First-principles data

[r²SCAN] YPd7As2 (I4/mmm), (103) surface: work function = 4.31 eV
[r²SCAN] Pb3HgHo2(131) slab (Cmmm): work function = 3.80 eV
[r²SCAN] Zr3Sb(100) slab (I-4): work function = 3.51 eV
[r2SCAN+rVV10] BaTh3As4 (R-3m), (01-18) surface: work function = 2.99 eV
[r²SCAN] α-Zr(11-20) slab (P63/mmc): work function = 3.07 eV; vs experimental value: Zr (P63/mmc): work function = 4 eV
[r²SCAN] L10 FePt (P4/mmm), (201) surface: work function = 4.55 eV
[r²SCAN] Hf (P6/mmm), (10-12) surface: work function = 3.65 eV; vs experimental value: Hf (P63/mmc): work function = 3.6 eV (thermionic)
[r²SCAN] MgCu2-type W2Zr(311) slab: work function = 3.93 eV
[r²SCAN] Ga2Fe5Si(100) slab (I4/mmm): work function = 4.56 eV
[GGA-PBEsol] TaGe2(10-10) slab (P6222): work function = 4.23 eV
[r²SCAN] anti-ThCr2Si2-type BiLa2O2(101) slab: work function = 3.57 eV
[r²SCAN] Zr5O2N(310) slab (C2/c): work function = 2.94 eV